Calculated properties

Calculations on a Hf atom (bonded to 6 O at 2.10 to 2.20 Å; 2.1 Å from the defect's centre; 3.6 Å into the orthorhombic Hf0.5Zr0.5O2 from the interface) at an O vacancy (charge 0; 4.5 Å into the orthorhombic Hf0.5Zr0.5O2 from the interface) in a stack of Hf0.5Zr0.5O2 (orthorhombic, (100) orientation) on SiO2 (amorphous) with HSE06 ΔSCF (remark: atoms' shifts narrowly missed their lab check; one small model of the interface; the alloy is an ordered stand-in; the frozen core made Hf's shifts 21% too large in test molecules) yield a Hf 4f core-level shift relative to the same atom in the defect-free structure of -0.47 eV.
Calculations on the N-Sr pair (N(O)–Sr(Hf)) in monoclinic HfO2 (space group P21/c) (charge -1, on the O site with 3 Hf at 2.04 to 2.14 Å, atom: Hf with 6 O at 1.96 to 2.40 Å and 1 N at 2.10 Å, 2.1 Å from the defect) with PBEsol ΔSCF on r²SCAN geometries (remark: such values missed their lab check, which had only other elements; the frozen core may make Hf's shifts 10 to 20% too large) yield an EB(Hf 4f) − EB(Hf 4f, perfect crystal) of -0.60 eV.